- alpha-cristobalite SiO<sub>2</sub> (101) surface carrying 4.9 × 10¹⁴ single silanols/cm², band of the torsion of OH bonded to Si (mixed with the bend of OH bonded to In; one mode per cell) at the reacting site before the step In-O-H* + HfCl4 → In-O-HfCl3* + HCl (earlier: InMe3 binds at O-H and loses Me as CH4, then H2O replaces the grafted group's Me with OH, releasing CH4 (twice)), 1.6 nm² surface cell: r2SCAN+rVV10 (remark: such values missed their lab check in r2SCAN+rVV10; less sure, as it couples to atoms that were held) wave number (harmonic) 750 cm⁻¹